First-principles data

BaHCl<sub>3</sub> (No. 14) by r2SCAN+U ΔSCF, scaled to measurement -> estimated lowest 4f→5d absorption energy of Ce³⁺ 3.87 eV